Simulation summary

Task: estimate the PBEsol result for NbNaS$_{2}$ (P6$_{3}$/mmc, hexagonal) (remark: without LO-TO splitting).
Answer: highest Γ-point phonon frequency 419 cm⁻¹

Q: What does PBEsol give for NiB (nickel monoboride) (Cmcm, orthorhombic) ((001) plane strained biaxially by +3%, remaining dimensions unchanged) (remark: without LO-TO splitting)?
A: The highest Γ-point phonon frequency is 757 cm⁻¹.

Task: estimate the PET-OMat-S (machine-learned potential) result for TiCoIr2 (P4mm) (remark: without LO-TO splitting).
Answer: highest Γ-point phonon frequency 254 cm⁻¹

Q: What does PBEsol give for K2S (Fm-3m) (remark: without LO-TO splitting)?
A: The highest Γ-point phonon frequency is 168 cm⁻¹.